Simulation summary

HfO2 (amorphous, 6.7 surface OH per nm²), Zr atom (in Cl3Zr; bonded to 3 Cl, and to 2 O of the surface) of the adsorbed product of the step O-H* + ZrCl4 → O-ZrCl3* + HCl, at a coverage of 0.84/nm² by r2SCAN+rVV10 (remark: one small patch, and a learned potential made the glass; the product may have lower forms) → shortest Zr–Cl bond length 2.37 Å, largest bonded Zr–Cl distance 2.50 Å, shortest Zr–O bond length to the surface 1.86 Å, distance from Zr to the farthest surface O atom bonded to it 2.16 Å, Δz above the uppermost heavy atom of the adsorbate-free surface 0.4 Å
alpha-quartz silica (space group P3221), Mg–Cu complex (Mg_Si–Cu_i), lowest-energy configuration for each charge state by DFT-HSE06 (remark: not checked against measurements) → ΔV_rel (q = -1, EF = EV) 30.4 Å3, V_rel (q = -1, EF = CBM) 13.6 Å3, formation energy shift per percent of tensile biaxial (001) strain, q = -1, at EF = EV -139 meV/%, strain derivative of the defect formation energy for uniaxial stress along [100] (tensile strain positive), charge state -1, EF at the VBM, minimum over defect orientations -97 meV/%, maximum strain derivative of the defect formation energy over orientations, uniaxial tension along [100], charge state -1, Fermi level at the VBM -17 meV/%